{"formula": "clean TiN(100)", "case": "Mo(CO)6 adsorbed on a full inhibitor layer of CF3COOH (bound by CF3COOH → C2O2F3* + ½ H2; 5.6 per nm²), less one molecule per cell,, 1.78 nm² surface unit cell", "xc": "rev-vdW-DF2//r2SCAN+rVV10", "remark": "not checked against measurements", "molecular adsorption energy (negative if bound) [eV]": -0.55}
{"formula": "hexagonal La2O3(0001) surface with a hydroxyl density of 10.0 OH/nm²", "case": "reaction MoO2Cl2 → MoO2Cl* + Cl* at a full inhibitor layer of butanethiol (bound by BuSH + OH* → C4H9S* + H2O; 5.8 per nm²), less one molecule per cell,, 1.20 nm² surface unit cell", "xc": "optB88-vdW//r2SCAN+rVV10", "remark": "not checked against measurements; in the adsorbed product the ligand only bridges to the surface; the slab has a lower form; the surface has many forms, and lower ones may exist", "ΔE, separated reactants → adsorbed products [eV]": -0.86}